compound & space group & case & theory & remark & electron affinity [eV] & measured \\
\hline
Ga2AlN3(11-20) surface & P3m1, no. 156 & 9.5 Å film & PBE0@PBE & - & 3.1 & - \\
ordered Sb2Se1.5Te1.25S0.25 & - & 2D sheet & DFT-LDA & doubtful & 4.2 & - \\
Si2GeN4 & P21/m & (010) surface, 5.9 Å film & DFT (PBEsol) & - & 4.3 & - \\
zirconium oxide(100) surface & P4_2/nmc, no. 137 & 7.2 Å film & DFT (PBE) & - & 2.4 & ZrO2 (phase not stated): electron affinity 2.07 eV \\
ordered Sn0.5Ge0.5(11-20) surface & P6_3mc, no. 186 & 4.3 Å film, hydrogen-capped & DFT (r2SCAN) & - & 2.8 & - \\
ZnSnSb2 & I-42d & (110) surface, 4.4 Å film & hybrid DFT (HSE06) & - & 4.1 & - \\
alpha-cristobalite SiO2 & P43212 & (001) surface, 5.3 Å film & DFT (PBE) & - & 3.8 & SiO2 (phase not stated): electron affinity 0.9 eV \\
Bi3SbTe6 & Cm, no. 8 & 2D sheet, 1 layer & r2SCAN+D4 & doubtful & 4.3 & - \\
NaSrAs(10-10) surface & P-62m, no. 189 & 6.7 Å film & PBE0@PBE & - & 2.2 & - \\
zirconium disulphide & - & 2D sheet & PW91 & - & 5.4 & - \\
BiSbSe3(100) surface & Pnma, no. 62 & 11.6 Å film & DFT (PBE) & - & 4.4 & - \\
Sn2AsBr & Pmn21 & sheet, 1 layer & rev-vdW-DF2 & - & 4.7 & - \\
WMoS2Te2 & Cm & sheet, 1 layer & rev-vdW-DF2 & - & 3.9 & - \\
ordered GaAs0.5Sb0.5 & - & (11-20)-cut slab, about 8 Å thick ({110} on the underlying cubic axes), with N for the outermost As & PBEsol+D3(BJ) & - & 4.2 & - \\
titanium(IV) oxide(B) & - & (100) face, 11.8 Å film & DFT-LDA & - & 5.2 & TiO2 (rutile, P42/mnm): electron affinity 3.9 eV (approximate) \\
Si & Ia-3 & (110) surface, 9.4 Å film, hydrogen-capped & DFT (PBE) & - & 4.0 & - \\